DFT (r2SCAN) predicts that ZrTa2Rh (space group P4mm) has a cell volume per atom of 17.8 Å³ per atom.
DFT (r2SCAN) predicts that Cu6As (space group R-3m) has an imaginary part of the interband dielectric function at 3 eV of 12 and an imaginary part of the interband dielectric function at 5 eV of 6.3.
DFT (r2SCAN) predicts that Sc4RhGa12 (space group Im-3m) has a B_0 of 97 GPa.
hybrid DFT (HSE06) gives Ba2Ru3O8 (space group C2/m) a calculated band-gap energy of 1.93 eV.
DFT (r2SCAN) gives Ba2Ag3Sn (space group Fmmm) an imaginary part of the interband dielectric function at 3 eV of 4.1 and an imaginary part of the interband dielectric function at 5 eV of 5.2.
r2SCAN+rVV10 predicts that NaIn2AcBr6 (space group R3) has an E_form of -1.52 eV per atom.
DFT (r2SCAN) gives NaNp2F7 (space group C2/m) a CBM effective mass of 16.00 mₑ.
hybrid DFT (HSE06) gives Y3Al5S12 (space group Ia-3d) a calculated direct band gap of 3.09 eV and a calculated electronic band gap E_g with SOC included of 3.06 eV.
DFT (r2SCAN) gives TiPdZn (space group P4/nmm) a mean Bader atomic volume of titanium of 12.6 Å3, a mean Bader atomic volume of palladium of 19.3 Å3 and a mean Bader atomic volume of zinc of 12.6 Å3.
r2SCAN + SOC predicts that CsLuCdTe3 (space group Cmcm) has a VB spin splitting of 0.00 meV, a valence-band spin-splitting constant of 0.00 eV Å, a CB spin splitting of 0.00 meV and a linear spin-splitting coefficient of the conduction band of 0.00 eV Å.
r2SCAN+rVV10 predicts that Na2Pu2TiSe6 (space group C2/m) has a spontaneous magnetization of 0.40 T and a spin polarization of the density of states at the Fermi level of 100 %.
DFT (r2SCAN) gives beta-TlNO3 an in-plane (ab) electron effective mass of 5.3 mₑ and an electron mass parallel to the c-axis of 2.7 mₑ.
DFT (r2SCAN) predicts that monoclinic Cu2SiS3 has a CBM effective mass of 0.33 mₑ.
DFT (r2SCAN) gives Pb2TcF8 (space group C2/m) a CBM effective mass of 22.00 mₑ.
DFT (r2SCAN) gives Cu3Te4 (space group C2/m) a mean Bader atomic volume of copper of 13.1 Å3 and a mean Bader atomic volume of tellurium of 28.9 Å3.
r2SCAN+rVV10 gives La4Ir2Br (space group R-3m) a colour parameter L* of 62, a color coordinate a* of 9, a CIELAB b* of 0.00 and a C*_ab of 9.